{"formula": "Sn₈HfY₃", "sg": "P-1, triclinic", "xc": "DFT (r2SCAN)", "formation energy from the elements [eV per atom]": -0.53}
{"formula": "AlGaS₃", "sg": "P31c, trigonal", "xc": "r²SCAN+rVV10", "exfoliation energy [meV/Å^2]": 20.2, "exfoliation energy E_exf (dispersion term omitted) [meV/Å^2]": 7.5}
{"formula": "ScNiB3", "sg": "Cmcm", "xc": "DFT (r2SCAN)", "ρ_calc [g/cc]": 4.94, "decomposition energy (negative if stable) [meV per atom]": 65, "E_coh [eV per atom]": 6.03, "electronic density of states at the Fermi level N(E_F) [per eV per atom]": 0.19}
{"formula": "Al₂Zn₅HgCu₂Te₁₀", "sg": "C2, monoclinic", "xc": "r²SCAN+rVV10", "net magnetic moment μ [μB per atom]": 0.00}
{"formula": "Cu₂SrO₂(20-1) surface", "sg": "C2/m, monoclinic", "xc": "DFT (r2SCAN)", "surface energy σ [J/m^2]": 0.56}
{"formula": "Pt₅La₃CaNaAs₅", "sg": "Cc, monoclinic", "xc": "DFT (r2SCAN)", "K_0 [GPa]": 94}
{"formula": "Al₄Sb₂Te₂Se", "sg": "Cmc2₁, orthorhombic", "case": "carriers: holes", "xc": "hybrid DFT (HSE06)", "m_h* in the lightest direction (HSE06) [m0]": 0.71, "m_h* in the heaviest direction (HSE06) [m0]": 0.89, "assured hole DOS mass m_dh calculated with the HSE06 hybrid functional [m0]": 0.80, "hole Fermi surface complexity factor (HSE06)": 1.0, "assured p-type complexity factor at the HSE06 level": 1.0, "minimum vertical separation between the two highest valence bands near the VBM (HSE06) [eV]": 0.01}
{"formula": "HfTi3O8", "sg": "P2/c", "xc": "hybrid DFT (HSE06)", "computed minimum direct energy gap [eV]": 4.72}
{"formula": "ScGa3O6", "sg": "R3", "xc": "DFT (r2SCAN)", "formation energy from the elements [eV per atom]": -2.48}
{"formula": "Sc₂ZnSe₄", "sg": "P6₃mc, hexagonal", "case": "neutral selenium vacancy, Se-rich", "xc": "r²SCAN+rVV10", "defect formation enthalpy ΔH_f [eV]": 3.44}
{"formula": "ordered Mg₀.₇₅Hg₀.₂₅Se", "sg": "Pm-3m, cubic", "xc": "r²SCAN+rVV10", "volume per atom [Å3/atom]": 21.3}
{"formula": "T2-Al₂MgC₂", "sg": "P-3m1, trigonal", "xc": "r²SCAN+rVV10", "ρ_calc [g/cc]": 2.99, "decomposition energy (negative if stable) [meV per atom]": -40, "E_coh [eV per atom]": 5.14}
{"formula": "Zr₄HfMgN₆", "sg": "C2/m, monoclinic", "xc": "DFT (r2SCAN)", "formation energy from the elements [eV per atom]": -1.84}
{"formula": "Hg₂Mg₂Ag₃Tl₅Na₂S₁₄", "sg": "C222, orthorhombic", "case": "neutral thallium vacancy, Tl-rich", "xc": "DFT (r2SCAN)", "defect formation enthalpy ΔH_f [eV]": 2.36}
{"formula": "Zn₂O₄Se", "sg": "P2₁3, cubic", "xc": "DFT (r2SCAN)", "net magnetic moment μ [μB per atom]": 0.00}
{"formula": "La₂BC(40-1) surface", "sg": "C2/m, monoclinic", "xc": "DFT (PBEsol)", "remark": "perhaps lowered by a distortion", "surface energy σ [J/m^2]": 0.75}
{"formula": "Ru₄PbAg₃O₁₂", "sg": "R3m, rhombohedral", "xc": "DFT (r2SCAN)", "formation energy from the elements [eV per atom]": -0.88}
{"formula": "W₃SbSe₅", "sg": "Cm, monoclinic", "xc": "r²SCAN+rVV10", "average surface energy of the equilibrium crystal shape [J/m^2]": 0.53, "proportion of the equilibrium particle surface occupied by the dominant facet type [%]": 55, "ECS flatness": 3.35, "crystal elongation from the Wulff construction": 1.13, "sphericity Ψ of the equilibrium particle shape": 0.71, "energy of formation for a particle 5 nanometres in size [eV per atom]": -0.255}
{"formula": "alpha-tantalum(110) surface", "experiment": "Ta (Im-3m): mean surface energy 2.5 J/m² (solid at melting point)", "xc": "DFT (r2SCAN)", "surface energy σ [J/m^2]": 2.57}
{"formula": "La3GeTe2", "sg": "Immm", "case": "(001) surface", "xc": "DFT (r2SCAN)", "r²SCAN adsorption energy E_ads of molecularly adsorbed H₂ [eV]": -0.13}
{"formula": "SnMgCs₂Se₂S₂", "sg": "P-42₁m, tetragonal", "xc": "r²SCAN+rVV10", "ρ_calc [g/cc]": 4.24, "E_coh [eV per atom]": 3.50}
{"formula": "LaCu11Ga", "sg": "C2/m", "xc": "DFT (r2SCAN)", "computed bandgap [eV]": 0.00}
{"formula": "iridium monoboride (IrB)", "sg": "Cmcm, orthorhombic", "xc": "DFT (PBEsol)", "K_0 [GPa]": 170}
{"formula": "Ca₃Ba₂Rb₂H₁₂", "sg": "R-3, rhombohedral", "xc": "DFT (r2SCAN)", "volume per atom [Å3/atom]": 17.4}